{"formula": "TlSrF5", "sg": "C2/c, monoclinic", "case": "temp. 300 K", "xc": "DFT (r2SCAN)", "cubic forces at classical thermal displacements percent of harmonic": 20, "four phonon percent of heat carrying phonons scattering": 26, "tunnelling percent of conductivity": 35}
{"formula": "Mg2FeH6", "sg": "Fm-3m", "xc": "DFT (r2SCAN)", "band gap's slope at 300 K [meV/K]": -0.61, "band gap's zero point shift [meV]": -521, "band gap's shift at 300 K [meV]": -613, "band gap's change from 0 to 300 K [meV]": -92, "mean electronic permittivity": 4.80}
{"formula": "Ba3ThSe7", "sg": "Imm2, orthorhombic", "xc": "r2SCAN + spin-orbit coupling", "remark": "The undoped crystal's own electrons and holes change the coefficient by 10 μV/K or more up to 10¹⁹ per cm³ at 900 K, and the second set's often at heavier doping and lower temperature too. Those values hang on the gap, and on giving electrons and holes the same relaxation time. r2SCAN usually makes a gap too narrow. HSE06 gives these bands a gap of 1.72 eV", "undoped Seebeck coefficient with scattering by density of states (600 K) [μV/K]": -977, "undoped Seebeck coefficient with scattering by density of states (900 K) [μV/K]": -720}
{"formula": "TiTaC2", "sg": "P4/mmm, tetragonal", "xc": "DFT (r2SCAN)", "highest mode slope [cm-1/GPa]": 3.2, "highest mode Gruneisen parameter": 1.56, "least Gruneisen parameter of modes from 50 cm-1": 1.44, "bulk modulus [GPa]": 304}
{"formula": "SrGeF6 (strontium hexafluorogermanate)", "sg": "R-3, rhombohedral", "xc": "DFT (r2SCAN)", "highest phonon frequency [cm-1]": 669, "highest longitudinal phonon frequency at gamma [cm-1]": 669, "mean phonon frequency [cm-1]": 292, "Debye temperature of the mean phonon frequency [K]": 561, "widest phonon gap [cm-1]": 94, "zero point energy [meV/atom]": 54.4}
{"formula": "KCuF5", "sg": "Immm", "xc": "DFT (r2SCAN)", "remark": "has imaginary modes", "most imaginary phonon frequency [cm-1]": -26, "highest phonon frequency [cm-1]": 694, "highest longitudinal phonon frequency at gamma [cm-1]": 688}
{"formula": "AgSiBO4", "sg": "I-4", "case": "at 600 K", "xc": "DFT (r2SCAN)", "lattice thermal conductivity (a) [W/(m K)]": 4.4, "lattice thermal conductivity (b) [W/(m K)]": 4.4, "lattice thermal conductivity (c) [W/(m K)]": 3.5}
{"formula": "Ag2Pd(SO4)2", "sg": "P-1, triclinic", "xc": "DFT (r2SCAN)", "strongest infrared line [cm-1]": 908, "strongest infrared line's intensity [km/mol]": 2481, "total infrared intensity [km/mol]": 7396, "highest polar longitudinal frequency [cm-1]": 1237}